Computed values

At the RPBE+D3 level, V_Te^{0} (site 2 of 6) in BiSb3Te6 in Cm, No. 8 (30-atom cell, μ_i = μ_i(pure element)) (remark: doubtful: it includes the strain energy of another functional's geometry) shows a formation energy of 1.6 eV.
According to PBE+D3, a neutral Zn-on-Te antisite in Zn3SSeTe in P3m1 (24-atom cell, from the pure elements) (remark: doubtful: it includes the strain energy of another functional's geometry) has a formation energy of 2.9 eV.
According to MACE-MPA-0 (machine-learned potential), V_Co^{0} in Fe2CoMn2 in I4mm, No. 107 (25-atom cell, μ_i = μ_i(pure element)) has a formation energy of 1.5 eV.
According to PW91, H_i^{0} in cubic Laves phase SrPt2 (Pt-rich case, periodic cell with 24 atoms) (remark: doubtful: it includes the strain energy of another functional's geometry) has a formation energy of 0.4 eV.
At the rev-vdW-DF2 level, V_Ta^{0} in ordered Ta0.2Nb0.8N in P-6m2, No. 187 (40-atom cell, μ_i = μ_i(pure element)) (remark: doubtful: it includes the strain energy of another functional's geometry) shows a formation energy of 3.9 eV.
At the PBEsol level, V_O^{0} in Na3SbO3 in I-43m, No. 217 (28-atom cell, μ_i = μ_i(pure element)) shows a formation energy of 4.3 eV.
According to PBE, a neutral Zr vacancy in rutile-type ZrO2 in P42/mnm (24-atom cell, Zr-rich) has a formation energy of 16.5 eV.
At the PBE+D3(BJ) level, V_Ag^{0} in AgSe in F-43m, No. 216 (Ag-rich case, periodic cell with 32 atoms) (remark: doubtful) shows a formation energy of 0.7 eV.